Computed values

With MACE-MPA-0 (machine-learned potential), we obtain for Sn3Ba2O8 (#12) a lowest optical-branch frequency at the BZ center (negative for an imaginary mode) of 89.42 cm⁻¹.
With SevenNet-0 (machine-learned potential), we obtain for IrBa3O7 (#127) a lowest optical-branch frequency at the BZ center (negative for an imaginary mode) of -60.67 cm⁻¹.
With GGA-PBEsol, we obtain for TiSbTe (Immm) a lowest optical-branch frequency at the BZ center (negative for an imaginary mode) of 88.83 cm⁻¹.
With MACE-MPA-0 (machine-learned potential), we obtain for AgMg3Ba4 (#123) a lowest optical-branch frequency at the BZ center (negative for an imaginary mode) of 32.34 cm⁻¹.
With GGA-PBEsol, we obtain for Y4AsTe3 (#139) a lowest optical-branch frequency at the BZ center (negative for an imaginary mode) of 44.41 cm⁻¹.
Calculations on Ga3Cs2 (#139) with PET-MAD-S 1.6 (machine-learned potential) yield a lowest optical-branch frequency at the BZ center (negative for an imaginary mode) of 37.63 cm⁻¹.
With PET-OMat-S (machine-learned potential), we obtain for Co2Fe3Mn (#65) a lowest optical-branch frequency at the BZ center (negative for an imaginary mode) of 138.9 cm⁻¹.
Calculations on Rb2OsCl4Br2 (I4/mmm) with GGA-PBEsol yield a lowest optical-branch frequency at the BZ center (negative for an imaginary mode) of 31.37 cm⁻¹.
With GGA-PBEsol, we obtain for GaLa3O (#123) a lowest optical-branch frequency at the BZ center (negative for an imaginary mode) of 76.30 cm⁻¹.
With GGA-PBEsol, we obtain for Hf4AlP (I422) a lowest optical-branch frequency at the BZ center (negative for an imaginary mode) of 96.98 cm⁻¹.
With PET-MAD-S 1.6 (machine-learned potential), we obtain for Ba2AuCuAs2 (P-6m2) a lowest optical-branch frequency at the BZ center (negative for an imaginary mode) of 59.09 cm⁻¹.
Calculations on Mg2GeSiN4 (Pmn21) with PET-OMAD-S (machine-learned potential) yield a lowest optical-branch frequency at the BZ center (negative for an imaginary mode) of 153.1 cm⁻¹.
With GGA-PBEsol, we obtain for IrV2Ti (#40) a lowest optical-branch frequency at the BZ center (negative for an imaginary mode) of 134.1 cm⁻¹.
With PET-OMat-S (machine-learned potential), we obtain for NbCrTe5 (P21/m) a lowest optical-branch frequency at the BZ center (negative for an imaginary mode) of 27.63 cm⁻¹.
With SevenNet-l3i5 (machine-learned potential), we obtain for La2AgF8 (C2/m) a lowest optical-branch frequency at the BZ center (negative for an imaginary mode) of 48.73 cm⁻¹.
Calculations on YGaN2 (P3m1) with GGA-PBEsol yield a lowest optical-branch frequency at the BZ center (negative for an imaginary mode) of 119.1 cm⁻¹.